transition-state theory on r2SCAN+rVV10 gives the reaction Si-N + H2O → Si-OH + H-N of one molecule with one Si-N bond in amorphous SiOCN with 11 at.% H (Si40O40N18C10H14 model) (one representative bond, r = 1.73 Å, attacked atom Si (neighbors O ×2, N ×1, C ×1), leaving atom N (neighbors Si ×3, angles to the bond 116°/118°)) (remark: not checked against measurements; the glass is a bond-switching model; the attacked bond doesn't fully break; a higher saddle may lie on the way; no tunnelling or back reaction) a log10 of the pre-exponential factor in s⁻¹ at 25 °C, including the zero-point contribution of 12.4, a base-10 logarithm of the unimolecular rate constant in s⁻¹ for reaction of the pre-reactive complex at 400 °C of -4.4, a log₁₀ of the pseudo-first-order rate constant per bond in s⁻¹, in equilibrium with gas at 1 bar and 400 °C of -6.7, a log10 of the pre-exponential factor in s⁻¹ at 400 °C, including the zero-point contribution of 11.5, a base-10 logarithm of the unimolecular rate constant in s⁻¹ for reaction of the pre-reactive complex at 900 °C of 2.1 and a log₁₀ of the pseudo-first-order rate constant per bond in s⁻¹, in equilibrium with gas at 1 bar and 900 °C of -1.7.
transition-state theory on r2SCAN+rVV10 gives the reaction Si-N + H2O → Si-OH + H-N of one molecule with one Si-N bond in a-Si4O5N2 (one typical 1.73 Å Si–N bond, bonded neighbours: 2 O and 2 N for the target Si, 3 Si for the outgoing N, whose back-bonds lie at 107° and 129° to the bond) (remark: not checked against measurements; a learned potential made the glass; other bonds change too; includes the molecule's move from another atom, where it may react more easily; the attacked bond doesn't fully break; no tunnelling or back reaction) a log10 of the pre-exponential factor in s⁻¹ at 25 °C, including the zero-point contribution of 14.9, a base-10 logarithm of the unimolecular rate constant in s⁻¹ for reaction of the pre-reactive complex at 400 °C of -0.4, a log10 of the pre-exponential factor in s⁻¹ at 400 °C, including the zero-point contribution of 13.8, a base-10 logarithm of the unimolecular rate constant in s⁻¹ for reaction of the pre-reactive complex at 900 °C of 5.3 and a log10 of the pre-exponential factor in s⁻¹ at 900 °C, including the zero-point contribution of 13.4.
transition-state theory on r2SCAN+rVV10 predicts that the reaction Si-F + HBr → Si-Br + HF of one molecule with one Si-F bond in F-doped silicon oxide (SiOF) with 7 at.% F (amorphous Si36F8O68 model) (attack at Si bearing 1 F and 3 O, leaving F attached to 1 Si, at one 1.58 Å bond selected for a low-energy TS) (remark: not checked against measurements; the glass is a bond-switching model; no tunnelling or back reaction) has a log10 of the pre-exponential factor in s⁻¹ at 900 °C, including the zero-point contribution of 11.6.
transition-state theory on r2SCAN+rVV10 gives the reaction Si-Si + NH3 → Si-NH2 + H-Si of one molecule with one Si-Si bond in SiOₓ glass (x = 1.5, simulated as Si44O66) (at one 2.36 Å bond picked for a low product, with the attacked Si bonded to 2 O and 2 Si, and the leaving Si to 2 O and 2 Si at angles of 97°, 115° and 117° to the bond) (remark: not checked against measurements; the glass is a bond-switching model; other bonds change too; no tunnelling or back reaction) a log10 of the pre-exponential factor in s⁻¹ at 900 °C, including the zero-point contribution of 13.1.
transition-state theory on r2SCAN+rVV10 predicts that the reaction Si-H + H2 → Si-H + H2 of one molecule with one Si-H bond in non-crystalline SiC hydrogenated to 42 at.% H (cell formula Si40C44H60) (one 1.5 Å bond chosen for a low-energy final state, first coordination shell 1 H + 3 C around the attacked Si and 1 Si around the leaving H) (remark: not checked against measurements; the glass is a bond-switching model; other bonds change too; no tunnelling or back reaction) has a log10 of the pre-exponential factor in s⁻¹ at 25 °C, including the zero-point contribution of 11.1, a base-10 logarithm of the unimolecular rate constant in s⁻¹ for reaction of the pre-reactive complex at 400 °C of -9.6, a log₁₀ of the pseudo-first-order rate constant per bond in s⁻¹, in equilibrium with gas at 1 bar and 400 °C of -13.3, a log10 of the pre-exponential factor in s⁻¹ at 400 °C, including the zero-point contribution of 10.8, a base-10 logarithm of the unimolecular rate constant in s⁻¹ for reaction of the pre-reactive complex at 900 °C of -1.1 and a log₁₀ of the pseudo-first-order rate constant per bond in s⁻¹, in equilibrium with gas at 1 bar and 900 °C of -4.7.
transition-state theory on r2SCAN+rVV10 predicts that the reaction Si-O + NH3 → Si-NH2 + H-O of one molecule with one Si-O bond in amorphous SiO2 with one OH group per six Si atoms (Si36O75H6 model) (attack on the Si of an SiO4 unit at one 1.64 Å bond chosen for a low saddle point, leaving O shared by 2 Si with a bridging angle of 120°) (remark: not checked against measurements; the glass is a bond-switching model; no tunnelling or back reaction) has a log10 of the pre-exponential factor in s⁻¹ at 900 °C, including the zero-point contribution of 13.1.
transition-state theory on r2SCAN+rVV10 predicts that the reaction Si-O + NH3 → Si-NH2 + H-O of one molecule with one Si-O bond in bond-switch-generated a-SiO2 of normal density (attack on the Si of an SiO4 unit at one 1.63 Å bond chosen for a low saddle point, leaving O shared by 2 Si with a bridging angle of 131°) (remark: not checked against measurements; the glass is a bond-switching model; no tunnelling or back reaction) has a log10 of the pre-exponential factor in s⁻¹ at 900 °C, including the zero-point contribution of 12.7.
transition-state theory on r2SCAN+rVV10 predicts that the reaction Si-H + HCl → Si-Cl + H2 of one molecule with one Si-H bond in a-SiCN:H (39 at.% H, Si36N22C28H54) (scissile bond 1.49 Å, one site picked for a low-lying TS, Si reaction center bound to 1 H, 1 N and 2 C, departing H bound to 1 Si) (remark: not checked against measurements; the glass is a bond-switching model; no tunnelling or back reaction) has a log10 of the pre-exponential factor in s⁻¹ at 25 °C, including the zero-point contribution of 12.9, a base-10 logarithm of the unimolecular rate constant in s⁻¹ for reaction of the pre-reactive complex at 400 °C of 4.5, a log₁₀ of the pseudo-first-order rate constant per bond in s⁻¹, in equilibrium with gas at 1 bar and 400 °C of 0.6, a log10 of the pre-exponential factor in s⁻¹ at 400 °C, including the zero-point contribution of 12.8, a base-10 logarithm of the unimolecular rate constant in s⁻¹ for reaction of the pre-reactive complex at 900 °C of 8.0 and a log₁₀ of the pseudo-first-order rate constant per bond in s⁻¹, in equilibrium with gas at 1 bar and 900 °C of 3.2.
transition-state theory on r2SCAN+rVV10 predicts that the reaction Ge-O + H2O → Ge-OH + H-O of one molecule with one Ge-O bond in a-GeO2 (attack on the Ge of an GeO4 unit at one 1.75 Å bond chosen for a low saddle point, leaving O shared by 2 Ge with a bridging angle of 126°) (remark: not checked against measurements; a learned potential made the glass; no tunnelling or back reaction) has a log10 of the pre-exponential factor in s⁻¹ at 900 °C, including the zero-point contribution of 13.2.
transition-state theory on r2SCAN+rVV10 gives the reaction Si-O + H2O → Si-OH + H-O of one molecule with one Si-O bond in a-Zn2SiO4 (for cleavage of one typical Si–O bond of length 1.66 Å, Si center bound to 4 O, departing O bound to 2 Si and 1 Zn, angles at O of 120° and 121° to the bond) (remark: not checked against measurements; a learned potential made the glass; other bonds change too; the highest of 2 saddles; includes the molecule's move from another atom, where it may react more easily; rough, as the saddle's unstable mode wasn't resolved; no tunnelling or back reaction) a log10 of the pre-exponential factor in s⁻¹ at 25 °C, including the zero-point contribution of 12.9, a log10 of the pre-exponential factor in s⁻¹ at 400 °C, including the zero-point contribution of 12.7 and a log10 of the pre-exponential factor in s⁻¹ at 900 °C, including the zero-point contribution of 12.6.
transition-state theory on r2SCAN+rVV10 predicts that the reaction Al-O + H2O → Al-OH + H-O of one molecule with one Al-O bond in a-Al3O3N (for a single 1.85 Å bond selected for its low transition-state energy, attacked Al coordinated by 4 O and 1 N, leaving O by 3 Al at 132° and 139° to that bond) (remark: not checked against measurements; a learned potential made the glass; other bonds change too; includes the molecule's move from another atom, where it may react more easily; rough, as the saddle's unstable mode wasn't resolved; a higher saddle may lie on the way; no tunnelling or back reaction) has a log10 of the pre-exponential factor in s⁻¹ at 25 °C, including the zero-point contribution of 14.3, a log10 of the pre-exponential factor in s⁻¹ at 400 °C, including the zero-point contribution of 13.4 and a log10 of the pre-exponential factor in s⁻¹ at 900 °C, including the zero-point contribution of 13.1.
transition-state theory on r2SCAN+rVV10 predicts that the reaction Sr-O + H2O → Sr-OH + H-O of one molecule with one Sr-O bond in a-SrTiO3 (at a representative 2.59 Å Sr–O bond, with the attacked Sr coordinated by 7 O, and the leaving O by 1 Ti and 3 Sr at 106°, 110° and 118° to that bond) (remark: not checked against measurements; a learned potential made the glass; other bonds change too; the attacked bond doesn't fully break; no tunnelling or back reaction) has a log10 of the pre-exponential factor in s⁻¹ at 25 °C, including the zero-point contribution of 14.3, a log10 of the pre-exponential factor in s⁻¹ at 400 °C, including the zero-point contribution of 13.4 and a log10 of the pre-exponential factor in s⁻¹ at 900 °C, including the zero-point contribution of 13.1.
transition-state theory on r2SCAN+rVV10 predicts that the reaction Si-C + H2O → Si-OH + H-C of one molecule with one Si-C bond in a-SiCN:H (21 at.% H, Si46N32C26H28) (one bond chosen for a low TS, 1.92 Å long, coordination 2 N + 2 C at the attacked Si and 1 H + 3 Si at the leaving C, angles to the bond at that C 84°, 111°, 113°) (remark: not checked against measurements; the glass is a bond-switching model; other bonds change too; the highest of 2 saddles; rough, as the saddle's unstable mode wasn't resolved; a higher saddle may lie on the way; no tunnelling or back reaction) has a log10 of the pre-exponential factor in s⁻¹ at 25 °C, including the zero-point contribution of 13.2, a log10 of the pre-exponential factor in s⁻¹ at 400 °C, including the zero-point contribution of 13.0 and a log10 of the pre-exponential factor in s⁻¹ at 900 °C, including the zero-point contribution of 13.0.
transition-state theory on r2SCAN+rVV10 gives the reaction Si-O + H2O → Si-OH + H-O of one molecule with one Si-O bond in amorphous carbon-doped silicon oxide (SiCOH) with a methyl/Si molar ratio of two thirds (represented by Si27C18O45H54) (for one representative 1.63 Å Si–O bond, attacked Si coordinated by 3 O and 1 C, leaving O by 2 Si, Si–O–Si angle 145°) (remark: not checked against measurements; the glass is a bond-switching model; no tunnelling or back reaction) a log10 of the pre-exponential factor in s⁻¹ at 900 °C, including the zero-point contribution of 11.9.
transition-state theory on r2SCAN+rVV10 gives the reaction Si-H + H2O → Si-OH + H2 of one molecule with one Si-H bond in amorphous SiN:H containing 20 at.% hydrogen (modeled as Si44N62H26) (attack at Si bearing 1 H and 3 N, leaving H attached to 1 Si, at one 1.48 Å bond selected for a low-energy TS) (remark: not checked against measurements; the glass is a bond-switching model; other bonds change too; no tunnelling or back reaction) a log10 of the pre-exponential factor in s⁻¹ at 900 °C, including the zero-point contribution of 11.5.
transition-state theory on r2SCAN+rVV10 gives the reaction B-O + HF → B-F + H-O of one molecule with one B-O bond in borosilicate glass (BSG) with 4 B atoms per 15 Si atoms (Si30B8O72 cell) (attack on B in one BO3 unit, breaking a representative 1.36 Å bond to the O that bridges 1 B and 1 Si at 125°) (remark: not checked against measurements; the glass is a bond-switching model; the attacked bond doesn't fully break; no tunnelling or back reaction) a log10 of the pre-exponential factor in s⁻¹ at 25 °C, including the zero-point contribution of 13.1, a base-10 logarithm of the unimolecular rate constant in s⁻¹ for reaction of the pre-reactive complex at 400 °C of 4.2, a log₁₀ of the pseudo-first-order rate constant per bond in s⁻¹, in equilibrium with gas at 1 bar and 400 °C of 0.7, a log10 of the pre-exponential factor in s⁻¹ at 400 °C, including the zero-point contribution of 12.3, a base-10 logarithm of the unimolecular rate constant in s⁻¹ for reaction of the pre-reactive complex at 900 °C of 7.3 and a log₁₀ of the pseudo-first-order rate constant per bond in s⁻¹, in equilibrium with gas at 1 bar and 900 °C of 2.8.
transition-state theory on r2SCAN+rVV10 gives the reaction Si-N + H2O → Si-OH + H-N of one molecule with one Si-N bond in amorphous SiBCN with 8 at.% H (Si28B24N54C8H10 model) (for a single 1.86 Å bond selected for its low transition-state energy, attacked Si coordinated by 3 N and 1 C, leaving N by 3 Si at 107° and 119° to that bond) (remark: not checked against measurements; the glass is a bond-switching model; no tunnelling or back reaction) a log10 of the pre-exponential factor in s⁻¹ at 25 °C, including the zero-point contribution of 14.4, a log10 of the pre-exponential factor in s⁻¹ at 400 °C, including the zero-point contribution of 13.6 and a log10 of the pre-exponential factor in s⁻¹ at 900 °C, including the zero-point contribution of 13.4.
transition-state theory on r2SCAN+rVV10 predicts that the reaction Si-CH3 + HF → Si-F + CH4 of one molecule with one Si-CH3 bond in low-k organosilicate glass (SiCOH) with a 1:3 CH3:Si ratio (Si30C10O55H30 supercell) (single site chosen for a low-energy product: bond length 1.83 Å, Si under attack with 3 O and 1 C neighbors, departing C with 3 H and 1 Si neighbors and angles to the bond of 110°, 111° and 112°) (remark: not checked against measurements; the glass is a bond-switching model; no tunnelling or back reaction) has a log10 of the pre-exponential factor in s⁻¹ at 25 °C, including the zero-point contribution of 14.4, a base-10 logarithm of the unimolecular rate constant in s⁻¹ for reaction of the pre-reactive complex at 400 °C of 3.0, a log₁₀ of the pseudo-first-order rate constant per bond in s⁻¹, in equilibrium with gas at 1 bar and 400 °C of -3.7, a log10 of the pre-exponential factor in s⁻¹ at 400 °C, including the zero-point contribution of 13.3, a base-10 logarithm of the unimolecular rate constant in s⁻¹ for reaction of the pre-reactive complex at 900 °C of 7.1 and a log₁₀ of the pseudo-first-order rate constant per bond in s⁻¹, in equilibrium with gas at 1 bar and 900 °C of 0.2.
transition-state theory on r2SCAN+rVV10 gives the reaction Si-CH3 + HF → Si-F + CH4 of one molecule with one Si-CH3 bond in methyl-terminated OSG (SiCOH) with Me/Si = 1.0 (Si22C22O33H66 cell) (one bond chosen for a low TS, 1.86 Å long, coordination 2 O + 2 C at the attacked Si and 3 H + 1 Si at the leaving C, angles to the bond at that C 110°, 111°, 112°) (remark: not checked against measurements; the glass is a bond-switching model; no tunnelling or back reaction) a log10 of the pre-exponential factor in s⁻¹ at 900 °C, including the zero-point contribution of 12.6.
transition-state theory on r2SCAN+rVV10 gives the reaction Si-N + H2 → Si-H + H-N of one molecule with one Si-N bond in a-Si2N2O (one typical 1.69 Å Si–N bond, bonded neighbours: 1 O and 3 N for the target Si, 3 Si for the outgoing N, whose back-bonds lie at 90° and 156° to the bond) (remark: not checked against measurements; a learned potential made the glass; the attacked bond doesn't fully break; no tunnelling or back reaction) a log10 of the pre-exponential factor in s⁻¹ at 25 °C, including the zero-point contribution of 12.8, a base-10 logarithm of the unimolecular rate constant in s⁻¹ for reaction of the pre-reactive complex at 400 °C of -6.2, a log₁₀ of the pseudo-first-order rate constant per bond in s⁻¹, in equilibrium with gas at 1 bar and 400 °C of -15.0, a log10 of the pre-exponential factor in s⁻¹ at 400 °C, including the zero-point contribution of 12.4, a base-10 logarithm of the unimolecular rate constant in s⁻¹ for reaction of the pre-reactive complex at 900 °C of 1.5 and a log₁₀ of the pseudo-first-order rate constant per bond in s⁻¹, in equilibrium with gas at 1 bar and 900 °C of -5.9.
transition-state theory on r2SCAN+rVV10 predicts that the reaction Si-O + NH3 → Si-NH2 + H-O of one molecule with one Si-O bond in amorphous silicon oxycarbide with 9% C and no H (modelled as Si42C10O64) (at one 1.61 Å bond picked as typical, with the attacked Si bonded to 4 O, and the leaving O to 2 Si at an angle of 122° to the bond) (remark: not checked against measurements; the glass is a bond-switching model; no tunnelling or back reaction) has a log10 of the pre-exponential factor in s⁻¹ at 900 °C, including the zero-point contribution of 14.0.
transition-state theory on r2SCAN+rVV10 gives the reaction Ga-O + H2 → Ga-H + H-O of one molecule with one Ga-O bond in a-InGaZnO4 (single site chosen for a low-energy product: bond length 1.84 Å, Ga under attack bound to 4 O, departing O bound to 2 Ga and 1 Zn with angles of 89° and 96° to that bond) (remark: not checked against measurements; a learned potential made the glass; reducing the cations instead may be far more favourable; leaves out any barrier to the bond's final parting; no tunnelling or back reaction) a log10 of the pre-exponential factor in s⁻¹ at 25 °C, including the zero-point contribution of 14.6, a log10 of the pre-exponential factor in s⁻¹ at 400 °C, including the zero-point contribution of 13.8 and a log10 of the pre-exponential factor in s⁻¹ at 900 °C, including the zero-point contribution of 13.5.
transition-state theory on r2SCAN+rVV10 predicts that the reaction P-O + H2O → P-OH + H-O of one molecule with one P-O bond in phosphosilicate glass with one P to eight Si (modelled as Si32P4O74) (at one 1.57 Å bond picked as typical, with the attacked P bonded to 4 O, and the leaving O to 1 P and 1 Si at an angle of 132° to the bond) (remark: not checked against measurements; the glass is a bond-switching model; the highest of 2 saddles; the H passes by way of another atom; a higher saddle may lie on the way; no tunnelling or back reaction) has a log10 of the pre-exponential factor in s⁻¹ at 900 °C, including the zero-point contribution of 12.0.
transition-state theory on r2SCAN+rVV10 predicts that the reaction Si-Si + HF → Si-F + H-Si of one molecule with one Si-Si bond in SiOₓ glass (x = 1.75, simulated as Si40O70) (one site selected for a low-lying transition state, d(Si–Si) = 2.29 Å, attacked Si with 3 O and 1 Si neighbors, leaving Si with 3 O and 1 Si, ∠ at the latter = 100°, 109° and 120° from this bond) (remark: not checked against measurements; the glass is a bond-switching model; other bonds change too; no tunnelling or back reaction) has a log10 of the pre-exponential factor in s⁻¹ at 900 °C, including the zero-point contribution of 13.4.